First-principles data

Crystal	Method	Remark	Static dielectric constant ε_0
melt-quenched amorphous Ta₀.₇₃Mg₀.₂₇O₂.₀₉₅	DFT-r2SCAN	a learned potential made the glass	16.8
melt-quenched amorphous Ti₀.₅₃Nb₀.₄₇O₂.₂₃₅	DFT-r2SCAN	a learned potential made the glass	26.4
melt-quenched amorphous Ge₀.₃₈As₀.₂₅Se₀.₃₇	DFT-r2SCAN	a learned potential made the glass	17.8
melt-quenched amorphous Zr₀.₄₁Si₀.₂₅Hf₀.₂₂Al₀.₁₂O₁.₉₄	DFT-r2SCAN	a learned potential made the glass	14.7
melt-quenched amorphous Ge₀.₂₂As₀.₁₃Te₀.₆₅	DFT-r2SCAN	a learned potential made the glass	24.0
melt-quenched amorphous Ti₀.₆Ta₀.₄O₂.₂	DFT-r2SCAN	a learned potential made the glass	23.5
melt-quenched amorphous Ta₀.₇₈Hf₀.₁₃Ti₀.₀₉O₂.₃₉	DFT-r2SCAN	a learned potential made the glass	17.6
melt-quenched amorphous Al₀.₅₂Lu₀.₂₁Hf₀.₁₈Si₀.₀₉O₁.₆₃₅	DFT-r2SCAN	a learned potential made the glass	11.1
amorphous Ti65Ta35 oxide	DFT-r2SCAN	a learned potential made the glass	24.4
amorphous Ta53Ti47 oxide	DFT-r2SCAN	a learned potential made the glass	22.8
melt-quenched amorphous Ge₀.₁₁Te₀.₂₃Se₀.₆₆	DFT-r2SCAN	a learned potential made the glass	15.4
amorphous In67W20Mg13 oxide	DFT-r2SCAN	a learned potential made the glass	15.7
melt-quenched amorphous Hf₀.₈₁Ti₀.₁₉O₂	DFT-r2SCAN	a learned potential made the glass	21.6
melt-quenched amorphous Ge₀.₂₆Te₀.₁₈Se₀.₅₆	DFT-r2SCAN	a learned potential made the glass	10.5
melt-quenched amorphous Al₀.₃₂La₀.₂₆Ba₀.₂₁Zr₀.₂₁O₁.₅	DFT-r2SCAN	a learned potential made the glass	17.8
melt-quenched amorphous Si-H (26 at.% H, balance Si, 1.941 g/cm3)	DFT-r2SCAN	a learned potential made the glass	10.8